DFT results

Compound, Space group, System, Theory, Remark, Result
La2Si2O7 with an amorphous structure, -, "one triplet O2 molecule, at one cell's lowest site, centred 2.81 Å from the nearest atom of the undisturbed glass, closest contact O to O 2.65 Å, at rest", r2SCAN+rVV10, a learned potential made the glass; the search can miss sites where the gas takes an electron or reacts, "maximum guest harmonic frequency in the frozen-host approximation 1570 cm^-1; harmonic wavenumber ν̃ of the 2nd highest guest mode in a rigid glass matrix 160 cm^-1; 3rd highest harmonic frequency of the guest (host atoms fixed) 130 cm^-1; ω_harm of the guest (4th highest mode, fixed host) 110 cm^-1; ω_harm of the guest (5th highest mode, fixed host) 110 cm^-1; ω_harm of the guest (6th highest mode, fixed host) 50 cm^-1"
monoclinic HfO2, P21/c, "Sr on Hf's site next to interstitial H, charge 0, spin 1/2, about C1 symmetry, nucleus: Sr with 7 O at 2.30 to 2.49 Å and 1 H at 2.75 Å, part of the defect, 2.36 Å from the atom with the most spin", DD-PBE0 on HSE06 geometries, this charge is never the stable one; the isotropic part lacks core polarization, isotropic hyperfine interaction constant A_iso for ⁸⁷Sr -18.0 MHz; axial part (A∥ − A_iso)/2 of the ⁸⁷Sr hyperfine interaction -5.65 MHz